First-principles data

Sr2Au4Zn3Al (P-4m2) by r2SCAN → plasma frequency 4.63 eV, rms Fermi velocity 6.69 ×10⁵ m/s, resistivity times mean free path 16.2 ×10⁻¹⁶ Ω m², lowest plasma frequency 3.56 eV, highest plasma frequency 5.09 eV, resistivity times mean free path along best axis 13.1 ×10⁻¹⁶ Ω m²
La5ScAg6 (Immm) by r2SCAN → plasma frequency 3.14 eV, rms Fermi velocity 3.51 ×10⁵ m/s, resistivity times mean free path 19.2 ×10⁻¹⁶ Ω m², lowest plasma frequency 2.97 eV, highest plasma frequency 3.32 eV, resistivity times mean free path along best axis 17.3 ×10⁻¹⁶ Ω m²